Within transition-state theory on r²SCAN+rVV10 (no better than guessing on published processes), the initial uptake of MoOCl4 after the inhibitor bis(dimethylamino)dimethylsilane (100 Pa; a layer with a one-molecule gap in each cell wherever it stays) on pristine Mo(110) compared to a-SiO₂ with a surface OH density of 4.1 per nm² (precursor at 10 Pa) (remark: this method missed its lab check on sticking probabilities; first steps on ideal surfaces, not a film's selectivity; one patch of a glass that a learned potential made; the slab has a lower form; this approach missed its lab check on selectivity; uptake on Mo(110) is rough) is found to have a lg of the substrate-to-substrate uptake rate ratio, Mo(110) divided by SiO₂, T = 250 °C of 5.2.